{"compound": "amorphous InGaZnO4", "system": "O atom (bonded to 1 In, 1 Ga and 3 Zn; 3.14 Å from the defect) at interstitial H (charge -1; as a hydroxyl; nearest metals Ga at 2.2 Å, Zn at 2.3 Å, Ga at 2.7 Å, Ga at 2.7 Å and In at 3.0 Å)", "method": "LAK on r2SCAN geometries", "remark": "such values missed their lab check; a learned potential made the glass; metals trap two of the electrons, and in HSE06 such forms are almost never as stable as charge +1", "¹⁷O quadrupolar coupling constant C_Q [MHz]": 2.33}